1. trigonal ScAgSe2 (P-3m1): DFT-LDA volume 20 Å3/atom